Calculations on Pd15AgSn4 in P4/mmm with r²SCAN yield an absorptive part of the interband relative permittivity at 0.5 eV of 84, an absorptive part of the interband relative permittivity at 0.75 eV of 54, an absorptive part of the interband relative permittivity at 1 eV of 55, an absorptive part of the interband relative permittivity at 1.25 eV of 49, an absorptive part of the interband relative permittivity at 1.5 eV of 36 and an absorptive part of the interband relative permittivity at 2 eV of 27.